First-principles data

- delta-MoN (No. 186): r²SCAN spin polarization of the current (negative for minority spin) 0.00 %, lowest plasma frequency ωp along any direction 3.25 eV, maximum plasma frequency over all directions 3.60 eV, ρλ product 17.9 10⁻¹⁶ Ω m², product of bulk resistivity and mean free path along the most favourable axis 17.6 10⁻¹⁶ Ω m², (ρλ)_max (worst axis) 18.6 10⁻¹⁶ Ω m²
- L12 Au3Li: r²SCAN spin polarization of the current (negative for minority spin) 0.00 %, lowest plasma frequency ωp along any direction 6.65 eV, maximum plasma frequency over all directions 6.65 eV, ρλ product 12.0 10⁻¹⁶ Ω m², product of bulk resistivity and mean free path along the most favourable axis 12.0 10⁻¹⁶ Ω m², (ρλ)_max (worst axis) 12.0 10⁻¹⁶ Ω m²
- Pb2Pd (No. 140): r2SCAN+rVV10 spin polarization of the current (negative for minority spin) 0.00 %, rms Fermi velocity 7.91 10⁵ m/s, lowest plasma frequency ωp along any direction 5.49 eV, ρλ product 12.7 10⁻¹⁶ Ω m², product of bulk resistivity and mean free path along the most favourable axis 12.2 10⁻¹⁶ Ω m², (ρλ)_max (worst axis) 13.9 10⁻¹⁶ Ω m²
- Ga3CaBa3 (No. 194): r²SCAN spin polarization of the current (negative for minority spin) 0.00 %, lowest plasma frequency ωp along any direction 1.61 eV, maximum plasma frequency over all directions 1.89 eV, ρλ product 42.4 10⁻¹⁶ Ω m², product of bulk resistivity and mean free path along the most favourable axis 38.4 10⁻¹⁶ Ω m², (ρλ)_max (worst axis) 53.6 10⁻¹⁶ Ω m²